[rVV10] 2H-chromium disulfide, +1.8% shear strain between [11-20] and [0001]: strain energy per atom = 0.126 meV per atom, τ = 0.133 GPa
[PET-OMat-S (machine-learned potential)] ruthenium diboride [Pmmn, no. 59], +0.75% shear strain between [001] and [100]: strain energy per atom = 0.230 meV per atom, τ = 0.955 GPa
[PET-OMat-S+D3(BJ) (machine-learned potential)] NaAlSe2 [C2/c], -1.6% biaxial strain in the (001) plane (remark: doubtful: it relaxed to a cell whose proportions differ from the given one's by over 8%): strain energy per atom = 1.765 meV per atom, average in-plane stress (tensile positive) = -0.777 GPa
[GFN1-xTB (tight binding)] GaAlP2 [P3m1, no. 156], +1% uniaxial strain along [11-20]: strain energy per atom = 0.666 meV per atom, uniaxial stress σ (positive in tension) = 0.991 GPa
[MACE-MPA-0 (machine-learned potential)] Cu2CdSnSeTe3 [Cm, no. 8], +3% uniaxial strain along [010]: strain energy per atom = 3.975 meV per atom, uniaxial stress σ (positive in tension) = 1.429 GPa
[PBEsol] zinc-blende SiGe, +2.4% biaxial strain in the (110) plane, other dimensions held: strain energy per atom = 14.42 meV per atom, average in-plane stress (tensile positive) = 4.401 GPa
[r²SCAN] Hf2CrN3 [Immm, no. 71], +1.5% biaxial strain in the (001) plane, other dimensions held (remark: doubtful: two programs disagree under PBEsol): strain energy per atom = 8.900 meV per atom
[r²SCAN] LiZrRhSn [F-43m, no. 216], -2.25% biaxial strain in the (001) plane: strain energy per atom = 11.43 meV per atom, average in-plane stress (tensile positive) = -4.693 GPa
[PET-OMat-S (machine-learned potential)] YTlSe2 [P63/mmc], +2% biaxial strain in the (0001) plane, other dimensions held: strain energy per atom = 6.404 meV per atom, average in-plane stress (tensile positive) = 1.679 GPa
[PBEsol] MgZn2Se3 [I-4m2, no. 119], -2% biaxial strain in the (001) plane: strain energy per atom = 4.219 meV per atom, average in-plane stress (tensile positive) = -1.407 GPa
[PBEsol] Sc2GaAlN4 [P2/m, no. 10], +2% uniaxial strain along [100]: strain energy per atom = 3.828 meV per atom, uniaxial stress σ (positive in tension) = 6.216 GPa
[r²SCAN-L] Mg2Cd3S4Se [Imm2, no. 44], +1.5% biaxial strain in the (001) plane, other dimensions held: strain energy per atom = 3.549 meV per atom, average in-plane stress (tensile positive) = 1.742 GPa